Calculated properties

r2SCAN+rVV10 gives the reaction Si-O + HF → Si-F + H-O of one molecule with one Si-O bond in organosilica glass (SiCOH) with Si:CH3 = 3:1 (model composition Si30C10O55H30) (before reaction, molecule next to a 1.61 Å scissile bond chosen as representative, where the attacked silicon has 4 O ligands and the leaving oxygen binds 2 Si at 132° to the bond) (remark: the glass is a bond-switching model) a separation between the Si under attack and the departing O of 1.61 angstrom, a Si···F separation of the attacked centre and the guest molecule's F of 3.67 angstrom, a distance between the F of the molecule and the transferred H of 0.95 angstrom and a d(O_leaving–H_transferred) of 3.78 angstrom.

r2SCAN+rVV10 gives the reaction Si-O + HF → Si-F + H-O of one molecule with one Si-O bond in amorphous SiO2 (at one 1.63 Å bond picked as typical, with the attacked Si bonded to 4 O, and the leaving O to 2 Si at an angle of 126° to the bond, with the molecule beside it, before it reacts) (remark: a learned potential made the glass) a separation between the Si under attack and the departing O of 1.63 angstrom, a Si···F separation of the attacked centre and the guest molecule's F of 3.75 angstrom, a distance between the F of the molecule and the transferred H of 0.95 angstrom and a d(O_leaving–H_transferred) of 3.21 angstrom.

r2SCAN+rVV10 predicts that the reaction Si-O + H2O → Si-OH + H-O of one molecule with one Si-O bond in OSG network (SiCOH) of composition Si27C18O45H54 with 1.5 silicon atoms per CH3 group (in the product structure for one 1.63 Å bond of the attacked SiO4 unit, selected for low transition-state energy, the leaving O bridging 2 Si at an angle of 126°) (remark: the glass is a bond-switching model) has a separation between the Si under attack and the departing O of 3.41 angstrom, a Si···O separation of the attacked centre and the guest molecule's O of 1.62 angstrom, a distance between the O of the molecule and the transferred H of 3.50 angstrom and a d(O_leaving–H_transferred) of 0.97 angstrom.

r2SCAN+rVV10 gives the reaction Si-O + NH3 → Si-NH2 + H-O of one molecule with one Si-O bond in SiO2 glass with six Si atoms per OH group (represented by Si36O75H6) (before reaction, molecule adjacent to a single bond of length 1.64 Å selected for low TS energy, target Si bound to 4 O, departing O bound to 2 Si with a bond angle of 120°) (remark: the glass is a bond-switching model) a separation between the Si under attack and the departing O of 1.72 angstrom, a Si···N separation of the attacked centre and the guest molecule's N of 1.93 angstrom, a distance between the N of the molecule and the transferred H of 1.02 angstrom and a d(O_leaving–H_transferred) of 2.45 angstrom.

r2SCAN+rVV10 gives the reaction Si-O + H2O → Si-OH + H-O of one molecule with one Si-O bond in BPSG dielectric containing three boron and two phosphorus atoms per 14 silicon atoms (represented by Si28B6P4O75) (before reaction, molecule next to a 1.61 Å scissile bond chosen as representative, where the attacked silicon has 4 O ligands and the leaving oxygen binds 2 Si at 144° to the bond) (remark: the glass is a bond-switching model; other bonds change too) a separation between the Si under attack and the departing O of 1.61 angstrom, a Si···O separation of the attacked centre and the guest molecule's O of 4.73 angstrom, a distance between the O of the molecule and the transferred H of 0.99 angstrom and a d(O_leaving–H_transferred) of 5.02 angstrom.

r2SCAN+rVV10 gives the reaction Si-O + HCl → Si-Cl + H-O of one molecule with one Si-O bond in fluorosilicate glass (SiOF) with 7 atomic percent fluorine (model composition Si36F8O68) (at one 1.59 Å bond picked as typical, with the attacked Si bonded to 1 F and 3 O, and the leaving O to 2 Si at an angle of 153° to the bond, with the molecule beside it, before it reacts) (remark: the glass is a bond-switching model) a separation between the Si under attack and the departing O of 1.60 angstrom, a Si···Cl separation of the attacked centre and the guest molecule's Cl of 3.91 angstrom, a distance between the Cl of the molecule and the transferred H of 1.29 angstrom and a d(O_leaving–H_transferred) of 3.11 angstrom.

r2SCAN+rVV10 gives the reaction Si-O + NH3 → Si-NH2 + H-O of one molecule with one Si-O bond in OSG (SiCOH) with a Si-CH2-Si to Si-O-Si ratio of 1:3 (Si32C16O48H32 cell) (single representative site, Si-O length 1.64 Å, attacked Si coordination 2 O + 2 C, leaving O coordination 2 Si, Si-O-Si angle 131 deg, intact molecule beside the bond) (remark: the glass is a bond-switching model) a separation between the Si under attack and the departing O of 1.64 angstrom, a Si···N separation of the attacked centre and the guest molecule's N of 4.30 angstrom, a distance between the N of the molecule and the transferred H of 1.02 angstrom and a d(O_leaving–H_transferred) of 4.08 angstrom.

r2SCAN+rVV10 gives the reaction Si-O + NH3 → Si-NH2 + H-O of one molecule with one Si-O bond in Si2N2O in the amorphous state (in the product formed at one typical bond 1.61 Å long, which had 1 O and 3 N around the attacked silicon and 2 Si around the outgoing oxygen at 163° to the bond) (remark: a learned potential made the glass; other bonds change too) a separation between the Si under attack and the departing O of 3.23 angstrom, a Si···N separation of the attacked centre and the guest molecule's N of 1.79 angstrom, a distance between the N of the molecule and the transferred H of 3.23 angstrom and a d(O_leaving–H_transferred) of 0.97 angstrom.

r2SCAN+rVV10 gives the reaction Si-O + H2O → Si-OH + H-O of one molecule with one Si-O bond in OSG network (SiCOH) of composition Si22C22O33H66 with as many CH3 groups as silicon atoms (encounter complex before reaction at one bond chosen for a low-lying saddle point, originally 1.62 Å long, with target Si attached to 3 O and 1 C and departing O to 2 Si at 152° relative to the bond) (remark: the glass is a bond-switching model) a separation between the Si under attack and the departing O of 1.61 angstrom, a Si···O separation of the attacked centre and the guest molecule's O of 3.15 angstrom, a distance between the O of the molecule and the transferred H of 0.97 angstrom and a d(O_leaving–H_transferred) of 2.86 angstrom.

r2SCAN+rVV10 gives the reaction Si-O + H2 → Si-H + H-O of one molecule with one Si-O bond in amorphous SiOCN containing 11 atomic percent hydrogen (modeled as Si40O40N18C10H14) (at one 1.66 Å bond picked for a low product, with the attacked Si bonded to 2 O, 1 N and 1 C, and the leaving O to 2 Si at an angle of 172° to the bond, with the molecule beside it, before it reacts) (remark: the glass is a bond-switching model) a separation between the Si under attack and the departing O of 1.66 angstrom, an interatomic distance from the attacked Si center to the attacking H of the reacting molecule of 3.16 angstrom, an interatomic distance between the reacting molecule's attacking H and the migrating H of 0.74 angstrom and a d(O_leaving–H_transferred) of 2.58 angstrom.

r2SCAN+rVV10 gives the reaction Si-O + H2O → Si-OH + H-O of one molecule with one Si-O bond in HfSiO4 in the amorphous state (before reaction, molecule next to a 1.62 Å scissile bond chosen as representative, where the attacked silicon has 4 O ligands and the leaving oxygen binds 2 Si at 133° to the bond) (remark: a learned potential made the glass) a separation between the Si under attack and the departing O of 1.64 angstrom, a Si···O separation of the attacked centre and the guest molecule's O of 3.54 angstrom, a distance between the O of the molecule and the transferred H of 0.97 angstrom and a d(O_leaving–H_transferred) of 1.88 angstrom.

r2SCAN+rVV10 gives the reaction Si-O + H2O → Si-OH + H-O of one molecule with one Si-O bond in amorphous SiOₓ with x = 1.5 (modelled as Si44O66) (at one 1.64 Å bond picked as typical, with the attacked Si bonded to 4 O, and the leaving O to 2 Si at an angle of 124° to the bond, in the product) (remark: the glass is a bond-switching model) a separation between the Si under attack and the departing O of 3.89 angstrom, a Si···O separation of the attacked centre and the guest molecule's O of 1.62 angstrom, a distance between the O of the molecule and the transferred H of 2.45 angstrom and a d(O_leaving–H_transferred) of 0.97 angstrom.